DFT results

optB86b-vdW predicts that a substitutional Sb impurity at the Te site (SbTe) (site 1 of 2) in Sn2 Sr1 Te3 [C2/m, #12] (1 in 15) (remark: doubtful: it includes the strain energy of another functional's geometry) has a substitution energy of 1.51 eV.

OFR2 gives a substitutional Pd impurity at the Ni site (PdNi) in ordered PtNiGe0.5Si0.5 [P4mm, #99] (1 in 8) (remark: doubtful: it includes the strain energy of another functional's geometry) a substitution energy of 0.24 eV.